Computed values

The (100) face of MgC2 (magnesium carbide) (space group No. 136) (7.8 Å slab) was studied in LDA, where its ionization potential (IP) equals 6.3 eV.

Within HSEsol, Rh2O3(II)-type Ga2O3(010) (7.5 Å slab) is found to have an ionization potential (IP) of 7.7 eV.

The (001) surface of Ba2MgO3 (space group C2/c) (18.7 Å film) was studied in r2SCAN, where its ionization potential (IP) equals 4.3 eV.

ordered Mg0.5Zn0.5S0.5Se0.5(10-10) (space group No. 186) (10.4 Å slab) was studied in N12-SX, where its ionization potential (IP) equals 6.1 eV.

The (100) surface of Pb7S3Se4 (space group C2/m) (8.6 Å film) was studied in PBEsol, where its ionization potential (IP) equals 4.5 eV.

Within HSE06, Ga3N2P(11-20) (space group No. 156) (5.1 Å slab) is found to have an ionization potential (IP) of 5.7 eV.

The (11-20) face of PbMn2O6 (lead manganese oxide) (space group No. 162) (4.9 Å slab) was studied in HSE12s (remark: not the ground state; doubtful: this k-mesh is coarse for a metal), where its ionization potential (IP) equals 8.0 eV.

Within vdW-DF-cx, ordered Mg0.5Cd0.5S0.5Se0.5(010) (space group No. 26) (21.5 Å slab) is found to have an ionization potential (IP) of 6.2 eV.

Within HSE06, the (110) surface of Li3NbO4 (space group Pmn21) (8.5 Å film) is found to have an ionization potential (IP) of 7.5 eV.

The (11-20) face of BaSnO3 (barium tin oxide) (space group No. 148) (11.4 Å slab) was studied in HSE06, where its ionization potential (IP) equals 6.5 eV. Experiment gives BaSnO3 (Pm-3m) an ionisation energy of 7.01 eV.

Within r2SCAN, HgGa4Sb4Te(11-20) (space group No. 160) (4.4 Å slab) is found to have an ionization potential (IP) of 5.1 eV.

Within r2SCAN, the (11-20) surface of Pb2CdSeTe2 (space group P3m1) (10.9 Å film) is found to have an ionization potential (IP) of 5.0 eV.